Compound, System, Theory, Remark, Stable charge state at the a-In3GaZn2O8 VBM [e], Stable charge state with the Fermi level at the conduction band minimum of a-In3GaZn2O8 [e]
an O vacancy with added 2 H near the interface of amorphous HfO2 on amorphous In3GaZn2O8, 6.4 Å into the amorphous In3GaZn2O8 from interface 1, TASK, one site in one model; shallow levels aren't counted; the passivant doesn't stay bonded at the defect, 4, 2